Computed values

Calculations on bis(ethylcyclopentadienyl)ruthenium adsorbed on hydroxylated wurtzite ZnO(0001) (5.6 bridging OH/nm²) (1.08 nm² supercell) with transition-state theory on optB88-vdW//r²SCAN+rVV10 (remark: not checked against measurements; the polar slab has an unscreened field) yield an Arrhenius Ea for molecular desorption at 250 °C of 1.10 eV, a log10 of the first-order rate constant for molecular desorption in s⁻¹ at 150 °C of 4.6, a log10 of the first-order rate constant for molecular desorption in s⁻¹ at 250 °C of 7.1, a log10 of the first-order rate constant for molecular desorption in s⁻¹ at 350 °C of 8.8 and a log10 of the first-order rate constant for molecular desorption in s⁻¹ at 450 °C of 10.0.
With transition-state theory on optB88-vdW//r²SCAN+rVV10, we obtain for tetrakis(dimethylamido)hafnium adsorbed on a full inhibitor layer of pinacolborane (bound by HBpin + H* → BC6H12O2* + H2; 1.7 per nm²), less one molecule per cell, on a-Si3N4 slab terminated by NH2 (4.3 nm⁻²) and NH (4.3 nm⁻²) (1.16 nm² supercell) (remark: not checked against measurements; crowded by its periodic images; one patch of a glass that a learned potential made; the slab has a lower form; with estimated vibrations) an Arrhenius Ea for molecular desorption at 250 °C of 1.40 eV, a log10 of the first-order rate constant for molecular desorption in s⁻¹ at 150 °C of 8.1 and a log10 of the first-order rate constant for molecular desorption in s⁻¹ at 250 °C of 11.3.
Calculations on (1-ethyl-1,4-cyclohexadiene)(ethylbenzene)ruthenium adsorbed on amorphous SiO2 with 4.1 F per nm² (1.45 nm² cell) with transition-state theory on optB88-vdW//r²SCAN+rVV10 (remark: not checked against measurements; crowded by its periodic images; one patch of a glass that a learned potential made; the slab has a lower form) yield an Arrhenius Ea for molecular desorption at 250 °C of 1.03 eV, a log10 of the first-order rate constant for molecular desorption in s⁻¹ at 150 °C of 5.9, a log10 of the first-order rate constant for molecular desorption in s⁻¹ at 250 °C of 8.3, a log10 of the first-order rate constant for molecular desorption in s⁻¹ at 350 °C of 9.8 and a log10 of the first-order rate constant for molecular desorption in s⁻¹ at 450 °C of 10.9.
With transition-state theory on HSE06-D3(BJ)//r²SCAN+rVV10, we obtain for H2 adsorbed on a-HfO2 with chemisorbed Mo(NtBu)2(NMe2) (OH: 6.7 nm⁻², bound through O, formed from Mo(NtBu)2(NMe2)2 + O-H* with HNMe2 released) (2.39 nm² supercell) (remark: not checked against measurements; one patch of a glass that a learned potential made; the reference surface relaxed to a lower form) an Arrhenius Ea for molecular desorption at 250 °C of 0.01 eV, a log10 of the first-order rate constant for molecular desorption in s⁻¹ at 150 °C of 12.6, a log10 of the first-order rate constant for molecular desorption in s⁻¹ at 250 °C of 12.6, a log10 of the first-order rate constant for molecular desorption in s⁻¹ at 350 °C of 12.6 and a log10 of the first-order rate constant for molecular desorption in s⁻¹ at 450 °C of 12.6.
With transition-state theory on rev-vdW-DF2//r²SCAN+rVV10, we obtain for bis(ethylcyclopentadienyl)ruthenium adsorbed on bare NiAl(110) (0.92 nm² cell) (remark: not checked against measurements; crowded by its periodic images) an Arrhenius Ea for molecular desorption at 250 °C of 0.78 eV, a log10 of the first-order rate constant for molecular desorption in s⁻¹ at 150 °C of 7.6, a log10 of the first-order rate constant for molecular desorption in s⁻¹ at 250 °C of 9.4, a log10 of the first-order rate constant for molecular desorption in s⁻¹ at 350 °C of 10.6 and a log10 of the first-order rate constant for molecular desorption in s⁻¹ at 450 °C of 11.4.
Calculations on MoO2Cl2 adsorbed on a full inhibitor layer of benzoic acid (bound by PhCOOH → C7H5O2* + ½ H2; 2.0 per nm²), less one molecule per cell, on bare Mo(110) (1.54 nm² cell) with transition-state theory on rev-vdW-DF2//r²SCAN+rVV10 (remark: not checked against measurements; with estimated vibrations) yield an Arrhenius Ea for molecular desorption at 400 °C of 4.97 eV, a log10 of the first-order rate constant for molecular desorption in s⁻¹ at 250 °C of -29.8, a log10 of the first-order rate constant for molecular desorption in s⁻¹ at 400 °C of -19.1 and a log10 of the first-order rate constant for molecular desorption in s⁻¹ at 550 °C of -12.3.
With transition-state theory on optB88-vdW//r²SCAN+rVV10, we obtain for (tert-butylimido)tris(dimethylamido)tantalum adsorbed on a full inhibitor layer of aniline (bound by aniline → C6H6N* + ½ H2; 2.7 per nm²), less one molecule per cell, on bare W(110) (1.48 nm² cell) (remark: not checked against measurements; its electronic state is in doubt; with estimated vibrations) an Arrhenius Ea for molecular desorption at 250 °C of 1.20 eV, a log10 of the first-order rate constant for molecular desorption in s⁻¹ at 150 °C of 5.5, a log10 of the first-order rate constant for molecular desorption in s⁻¹ at 250 °C of 8.2 and a log10 of the first-order rate constant for molecular desorption in s⁻¹ at 350 °C of 10.1.
Calculations on MoCl5 adsorbed on a full inhibitor layer of bis(dimethylamino)dimethylsilane (bound by SiMe2(NMe2)2 + H* → SiC4H12N* + C2H7N; 2.0 per nm²) on native oxide of molybdenum, modeled as amorphous MoO3 with 4.1 OH per nm² (1.46 nm² supercell) with transition-state theory on r²SCAN+rVV10 (remark: not checked against measurements; a structure isn't fully relaxed; one patch of a glass that a learned potential made; with estimated vibrations) yield an Arrhenius Ea for molecular desorption at 400 °C of 0.78 eV, a log10 of the frequency factor for molecular desorption in s⁻¹ at 400 °C of 18.3, a log10 of the first-order rate constant for molecular desorption in s⁻¹ at 250 °C of 10.8 and a log10 of the first-order rate constant for molecular desorption in s⁻¹ at 400 °C of 12.5.
Calculations on H2 adsorbed on O-Ru(C6H6)(chd·H)*-modified a-TiO2 (4.1 OH per square nanometre), the chemisorbed product of O-H* + Ru(C6H6)(chd) → O-Ru(C6H6)(chd·H)* (1.46 nm² supercell) with transition-state theory on optB88-vdW//r²SCAN+rVV10 (remark: not checked against measurements; one patch of a glass that a learned potential made) yield an Arrhenius Ea for molecular desorption at 250 °C of 0.04 eV, a log10 of the first-order rate constant for molecular desorption in s⁻¹ at 150 °C of 12.5, a log10 of the first-order rate constant for molecular desorption in s⁻¹ at 250 °C of 12.6, a log10 of the first-order rate constant for molecular desorption in s⁻¹ at 350 °C of 12.6 and a log10 of the first-order rate constant for molecular desorption in s⁻¹ at 450 °C of 12.6.
Calculations on H2 adsorbed on a full inhibitor layer of ethanol (bound by EtOH + OH* → C2H5O* + H2O; 3.4 per nm²) on amorphous WO3 with 4.1 OH/nm² (model of the native oxide on W) (1.46 nm² supercell) with transition-state theory on HSE06-D3(BJ)//r²SCAN+rVV10 (remark: r2SCAN+rVV10 missed its lab check on layers' densities and losses; one patch of a glass that a learned potential made) yield an Arrhenius Ea for molecular desorption at 250 °C of 0.03 eV, a log10 of the first-order rate constant for molecular desorption in s⁻¹ at 150 °C of 12.3, a log10 of the first-order rate constant for molecular desorption in s⁻¹ at 250 °C of 12.4, a log10 of the first-order rate constant for molecular desorption in s⁻¹ at 350 °C of 12.4 and a log10 of the first-order rate constant for molecular desorption in s⁻¹ at 450 °C of 12.4.
Calculations on tetrakis(ethylmethylamido)hafnium adsorbed on Si0.5Ge0.5(100)-(2×1), with one H on each dimer atom (1.22 nm² cell) with transition-state theory on ωB97M-V//r²SCAN+rVV10 (remark: not checked against measurements; crowded by its periodic images; one random arrangement of the alloy) yield an Arrhenius Ea for molecular desorption at 250 °C of 0.92 eV, a log10 of the first-order rate constant for molecular desorption in s⁻¹ at 150 °C of 8.5, a log10 of the first-order rate constant for molecular desorption in s⁻¹ at 250 °C of 10.6, a log10 of the first-order rate constant for molecular desorption in s⁻¹ at 350 °C of 12.0 and a log10 of the first-order rate constant for molecular desorption in s⁻¹ at 450 °C of 13.0.
With transition-state theory on r²SCAN+rVV10, we obtain for RuO4 adsorbed on a full inhibitor layer of 1-hexyne (bound by BuCCH → C6H9* + ½ H2; 5.6 per nm²) on bare TiN(100) (1.78 nm² cell) (remark: not checked against measurements; it binds more strongly between the inhibitors; its electronic state is in doubt; the adsorbed precursor is ionized, so this holds only at about one per cell; with estimated vibrations) an Arrhenius Ea for molecular desorption at 250 °C of 0.70 eV, a log10 of the frequency factor for molecular desorption in s⁻¹ at 250 °C of 15.4, a log10 of the first-order rate constant for molecular desorption in s⁻¹ at 150 °C of 7.0, a log10 of the first-order rate constant for molecular desorption in s⁻¹ at 250 °C of 8.6 and a log10 of the first-order rate constant for molecular desorption in s⁻¹ at 350 °C of 9.7.
Calculations on bis(ethylcyclopentadienyl)ruthenium adsorbed on a full inhibitor layer of acetic acid (bound by AcOH + OH* → C2H3O2* + H2O; 3.8 per nm²) on disordered RuO2 on Ru(0001) with an OH density of 3.8 nm⁻² (ruthenium native-oxide model) (1.57 nm² supercell) with transition-state theory on rev-vdW-DF2//r²SCAN+rVV10 (remark: not checked against measurements; its electronic state is in doubt; one patch of a glass that a learned potential made; with estimated vibrations) yield an Arrhenius Ea for molecular desorption at 250 °C of 0.81 eV, a log10 of the first-order rate constant for molecular desorption in s⁻¹ at 150 °C of 8.5, a log10 of the first-order rate constant for molecular desorption in s⁻¹ at 250 °C of 10.4 and a log10 of the first-order rate constant for molecular desorption in s⁻¹ at 350 °C of 11.6.
Calculations on MoCl5 adsorbed on clean (110) facet of Cu (1.08 nm² supercell) with transition-state theory on rev-vdW-DF2//r²SCAN+rVV10 (remark: this method missed its lab check on desorption) yield an Arrhenius Ea for molecular desorption at 250 °C of 3.73 eV, a log10 of the first-order rate constant for molecular desorption in s⁻¹ at 150 °C of -26.4, a log10 of the first-order rate constant for molecular desorption in s⁻¹ at 250 °C of -17.9, a log10 of the first-order rate constant for molecular desorption in s⁻¹ at 350 °C of -12.1 and a log10 of the first-order rate constant for molecular desorption in s⁻¹ at 450 °C of -8.0.
With transition-state theory on r²SCAN+rVV10, we obtain for MoCl5 adsorbed on a full inhibitor layer of butanethiol (bound by BuSH → C4H9S* + ½ H2; 5.4 per nm²) on clean (111) facet of Pt (1.67 nm² supercell) (remark: not checked against measurements; each molecule is taken to wait as the bound ion; the adsorbed precursor is ionized, so this holds only at about one per cell; with estimated vibrations) an Arrhenius Ea for molecular desorption at 400 °C of 1.29 eV, a log10 of the frequency factor for molecular desorption in s⁻¹ at 400 °C of 16.8, a log10 of the first-order rate constant for molecular desorption in s⁻¹ at 250 °C of 4.4, a log10 of the first-order rate constant for molecular desorption in s⁻¹ at 400 °C of 7.2 and a log10 of the first-order rate constant for molecular desorption in s⁻¹ at 550 °C of 9.0.
With transition-state theory on ωB97M-V//r²SCAN+rVV10, we obtain for tetrakis(dimethylamido)zirconium adsorbed on a full inhibitor layer of aniline (bound by aniline + OH* → C6H6N* + H2O; 2.3 per nm²), less one molecule per cell, on hydroxylated m-ZrO2(-111) surface (4.5 bridging OH/nm²) (1.33 nm² supercell) (remark: not checked against measurements; with estimated vibrations) an Arrhenius Ea for molecular desorption at 250 °C of 2.37 eV, a log10 of the first-order rate constant for molecular desorption in s⁻¹ at 150 °C of -3.0, a log10 of the first-order rate constant for molecular desorption in s⁻¹ at 250 °C of 2.4 and a log10 of the first-order rate constant for molecular desorption in s⁻¹ at 350 °C of 6.1.
With transition-state theory on rev-vdW-DF2//r²SCAN+rVV10, we obtain for bis(ethylcyclopentadienyl)ruthenium adsorbed on a full inhibitor layer of 3-hexyne (bound by hexyne + H* → C6H11*; 2.8 per nm²), less one molecule per cell, on model of the native oxide film on cobalt, wurtzite CoO(0001) with bridging OH at a surface density of 5.7 nm⁻² (1.40 nm² supercell) (remark: not checked against measurements; this method nearly closes the oxide's gap; with estimated vibrations) an Arrhenius Ea for molecular desorption at 250 °C of 0.70 eV, a log10 of the first-order rate constant for molecular desorption in s⁻¹ at 150 °C of 9.8, a log10 of the first-order rate constant for molecular desorption in s⁻¹ at 250 °C of 11.5 and a log10 of the first-order rate constant for molecular desorption in s⁻¹ at 350 °C of 12.5.
Calculations on MoO2Cl2 adsorbed on a full inhibitor layer of aniline (bound by aniline → C6H6N* + ½ H2; 3.9 per nm²), less one molecule per cell, on bare TaN(100), cubic phase, distorted (1.54 nm² supercell) with transition-state theory on rev-vdW-DF2//r²SCAN+rVV10 (remark: not checked against measurements; its electronic state is in doubt; the ideal slab's distortion is peculiar to this cell; with estimated vibrations) yield an Arrhenius Ea for molecular desorption at 400 °C of 5.06 eV, a log10 of the first-order rate constant for molecular desorption in s⁻¹ at 250 °C of -29.0, a log10 of the first-order rate constant for molecular desorption in s⁻¹ at 400 °C of -18.1 and a log10 of the first-order rate constant for molecular desorption in s⁻¹ at 550 °C of -11.2.
With transition-state theory on r²SCAN+rVV10, we obtain for (1,3-cyclohexadiene)(p-cymene)ruthenium adsorbed on amorphous Ta2O5 with 4.7 OH per 100 Å² of surface (1.27 nm² supercell) (remark: not checked against measurements; one patch of a glass that a learned potential made; the slab has a lower form) an Arrhenius Ea for molecular desorption at 250 °C of 1.37 eV, a log10 of the frequency factor for molecular desorption in s⁻¹ at 250 °C of 19.1, a log10 of the first-order rate constant for molecular desorption in s⁻¹ at 150 °C of 2.7, a log10 of the first-order rate constant for molecular desorption in s⁻¹ at 250 °C of 5.9, a log10 of the first-order rate constant for molecular desorption in s⁻¹ at 350 °C of 8.0 and a log10 of the first-order rate constant for molecular desorption in s⁻¹ at 450 °C of 9.5.
Calculations on tetrakis(dimethylamido)hafnium adsorbed on a full inhibitor layer of (dimethylamino)trimethylsilane (bound by SiMe3(NMe2) → SiC5H14N* + ½ H2; 1.9 per nm²), less one molecule per cell, on bare Ir(111) (1.59 nm² cell) with transition-state theory on rev-vdW-DF2//r²SCAN+rVV10 (remark: not checked against measurements; with estimated vibrations) yield an Arrhenius Ea for molecular desorption at 250 °C of 2.36 eV, a log10 of the first-order rate constant for molecular desorption in s⁻¹ at 150 °C of -3.7, a log10 of the first-order rate constant for molecular desorption in s⁻¹ at 250 °C of 1.7 and a log10 of the first-order rate constant for molecular desorption in s⁻¹ at 350 °C of 5.4.
With transition-state theory on rev-vdW-DF2//r²SCAN+rVV10, we obtain for tricarbonyl(trimethylenemethane)ruthenium adsorbed on bare WC(0001), ending in W (0.88 nm² cell) (remark: not checked against measurements; the adsorbed molecule has a nearly broken bond) an Arrhenius Ea for molecular desorption at 250 °C of 6.00 eV, a log10 of the first-order rate constant for molecular desorption in s⁻¹ at 150 °C of -51.1, a log10 of the first-order rate constant for molecular desorption in s⁻¹ at 250 °C of -37.4, a log10 of the first-order rate constant for molecular desorption in s⁻¹ at 350 °C of -28.1 and a log10 of the first-order rate constant for molecular desorption in s⁻¹ at 450 °C of -21.5.
With transition-state theory on optB88-vdW//r²SCAN+rVV10, we obtain for WCl5 adsorbed on a full inhibitor layer of bis(dimethylamino)dimethylsilane (bound by SiMe2(NMe2)2 + H* → SiC4H12N* + C2H7N; 1.8 per nm²) on amorphous Al2O3 with 7.2 OH per 100 Å² of surface (1.11 nm² supercell) (remark: not checked against measurements; it binds more strongly between the inhibitors; one patch of a glass that a learned potential made; rates may be too high at low temperature; the slab has a lower form; with estimated vibrations) an Arrhenius Ea for molecular desorption at 400 °C of 1.03 eV, a log10 of the first-order rate constant for molecular desorption in s⁻¹ at 250 °C of 8.7, a log10 of the first-order rate constant for molecular desorption in s⁻¹ at 400 °C of 11.0 and a log10 of the first-order rate constant for molecular desorption in s⁻¹ at 550 °C of 12.4.
With transition-state theory on r²SCAN+rVV10, we obtain for MoCl5 adsorbed on a full inhibitor layer of (dimethylamino)trimethylsilane (bound by SiMe3(NMe2) → SiC5H14N* + ½ H2; 2.2 per nm²) on clean (10-10) facet of Ru (0.92 nm² supercell) (remark: not checked against measurements; r2SCAN+rVV10's magnetism here may be an artefact; with estimated vibrations) an Arrhenius Ea for molecular desorption at 400 °C of 5.46 eV, a log10 of the frequency factor for molecular desorption in s⁻¹ at 400 °C of 19.1, a log10 of the first-order rate constant for molecular desorption in s⁻¹ at 250 °C of -33.5, a log10 of the first-order rate constant for molecular desorption in s⁻¹ at 400 °C of -21.8 and a log10 of the first-order rate constant for molecular desorption in s⁻¹ at 550 °C of -14.3.
Calculations on trichloro(cyclopentadienyl)hafnium adsorbed on clean (0001) facet of Co (0.84 nm² supercell) with transition-state theory on optB88-vdW//r²SCAN+rVV10 (remark: not checked against measurements) yield an Arrhenius Ea for molecular desorption at 250 °C of 1.61 eV, a log10 of the first-order rate constant for molecular desorption in s⁻¹ at 150 °C of -1.0, a log10 of the first-order rate constant for molecular desorption in s⁻¹ at 250 °C of 2.7, a log10 of the first-order rate constant for molecular desorption in s⁻¹ at 350 °C of 5.2 and a log10 of the first-order rate constant for molecular desorption in s⁻¹ at 450 °C of 6.9.